Computed values

## SnTe (tin(II) telluride) (R3m, #160)
r²SCAN+rVV10 results
remark: without LO-TO splitting
maximum zone-center phonon frequency (no LO-TO splitting): 62 cm-1
experimental value: SnTe (rock salt, Fm-3m): zone-centre TO phonon 3.2 meV (4 K)